Calculated properties

GGA-PBEsol gives a RuCoNiAl(110) slab [F-43m] (8.1 Å thick film) a work function of 4.75 eV.

GGA-PBEsol gives a substitutional tantalum impurity at the hafnium site in a sheet of ordered Hf0.5Zr0.5S2 (x_Ta = 16.7%) a work function of 5.32 eV.

rVV10 predicts that a two-dimensional (2D) nanosheet of 2H-NbS2 (1-layer) has a work function of 6.20 eV.

r²SCAN gives the (010) surface of PdAuSn8 [C222] (5.8 Å film) a work function of 4.25 eV.

LDA predicts that a hexagonal close-packed Ni(0001) slab (18.1 Å thick film) has a work function of 5.50 eV. When Ni (Fm-3m) is measured, the work function is 5.15 eV (clean metal electrode).

PW91 predicts that a BaSi2(11-20) slab [P6/mmm] (4.1 Å thick film) has a work function of 3.31 eV.

MS2 gives a sheet of NbW2S5Se [Cm] (2 layers) (remark: doubtful) a work function of 5.77 eV.

GGA-PBEsol predicts that a sheet of HfTaSe4 [P2/m] (2 layers) has a work function of 4.91 eV.

GGA-PBE predicts that a RuCoAl2(001) slab [P21] (9.3 Å thick film) has a work function of 4.51 eV.

LDA predicts that a Ga-I(010) slab (3.9 Å thick film) has a work function of 4.20 eV. In experiments on Ga (orthorhombic, Cmce), the work function is 4.2 eV.

GGA-PBEsol predicts that a (110) film of AuCu (about 10 Å thick, with Ti for the outermost Au) has a work function of 4.03 eV.

GGA-PBEsol gives a marcasite FeTe2(001) slab [Pnnm] (11.5 Å thick film) (remark: doubtful) a work function of 4.82 eV.